Calculated properties

* free-standing (001) slab of polar orthorhombic (Pca21) ZrO2 with 6 cation layers, polar axis c, with 2 NH3 taken up on each face per 27 Å² cell, faces named by its polarization as cut: one-shot HSE06 on r2SCAN+rVV10 orbitals and geometries (remark: not checked against measurements; the film left that phase as it relaxed, and what it became depends on the search) excess energy per surface area (mean of both faces, relative to the crystal and free NH3 at 0 K) 0.518 J/m², energy relative to the bulk monoclinic (P21/c) phase and free NH3 at 0 K 206.1 meV per cation